## MgO₇Zn₆ (R3m), V_O× (site 5 of 7), 42-atom host supercell, chemical potentials taken from the elemental phases
SevenNet-l3i5 (machine-learned potential) results
defect formation energy: 3.98 eV

## InGaP2 (P-4m2), neutral P vacancy (site 4 of 4), 32-atom cell, from the pure elements
PBEsol results
remark: doubtful: the cell, or its vacuum, may be too small for this result
defect formation energy: 2.97 eV

## PtRh₂Ru (I4̄m2), Rh_Ru×, 32-atom host supercell, chemical potentials taken from the elemental phases
r2SCAN results
defect formation energy: -0.17 eV

## AgIn₂Sc₃ (P4/mmm), V_Sc× (12-fold site), 24-atom host supercell, chemical potentials taken from the elemental phases
r2SCAN results
defect formation energy: 1.45 eV

## AgCaF₆Rb₂ (P4/mmm), V_Rb×, 30-atom host supercell, chemical potentials taken from the elemental phases
PET-MAD-S 1.6 (machine-learned potential) results
defect formation energy: 5.16 eV

## V₂W (Fd3̄m), Vac_V×, 24-atom cell, W-rich growth conditions
HSE06 results
remark: doubtful: it includes the strain energy of another functional's geometry
defect formation energy: 3.21 eV

## TiVMoCo (F-43m), neutral Co-on-Mo antisite, 32-atom cell, from the pure elements
PET-OMat-S (machine-learned potential) results
defect formation energy: -0.07 eV

## Al₂As₃In (Cmc2₁), V_Al×, 36-atom host supercell, chemical potentials taken from the elemental phases
r2SCAN results
defect formation energy: 4.48 eV

## AsTa₃ (P1), V_As×, 32-atom cell, As-rich growth conditions
PET-OMAD-S (machine-learned potential) results
defect formation energy: 3.26 eV

## Mg3Rh2NiIn3 (P-62m), neutral Ni-on-Rh antisite, 27-atom cell, from the pure elements
PBEsol results
defect formation energy: 0.79 eV

## AsNbOY (P4/nmm), Y_Nb×, 32-atom host supercell, chemical potentials taken from the elemental phases
AM05 results
remark: doubtful: it includes the strain energy of another functional's geometry
defect formation energy: 0.47 eV

## Nb₅S₂ (P1̄), V_Nb× (4-fold site), 28-atom cell, S-rich growth conditions
PBEsol results
defect formation energy: 0.88 eV